CdSiP2 (cadmium silicon phosphide) [I-42d], Cu(Si) center, 1 in 10 by SevenNet-l3i5 (machine-learned potential) → substitution energy E_sub 1.37 eV
2H-NbS2 [P63/mmc], Sr substituting for Nb, 1 in 8 by rVV10 → substitution energy E_sub 2.24 eV
LaAuZn2Ge [I4mm], Ag(Au) center, 1 in 5 by HSE06 → substitution energy E_sub 0.85 eV
zinc metagermanate ilmenite, Cd(Zn) center, 1 in 8 by SOGGA (remark: doubtful: it includes the strain energy of another functional's geometry) → substitution energy E_sub 0.98 eV
TiSi2 (titanium disilicide) [P3_212], Ge(Ti) center, 1 in 9 by PBEsol → substitution energy E_sub 3.85 eV
HfMoFe4 [F-43m], Zr(Hf) center, 1 in 4 by HSE06 (remark: doubtful: it includes the strain energy of another functional's geometry) → substitution energy E_sub 0.12 eV
Mg5Pd [P31m], Pt substituting for Pd, 1 in 12 by r2SCAN → substitution energy E_sub -0.60 eV
Pd3Ge4 [R-3m], Co(Pd) center (next to 7 Ge and 1 Pd), 1 in 12 by r²SCAN+rVV10 → substitution energy E_sub 0.40 eV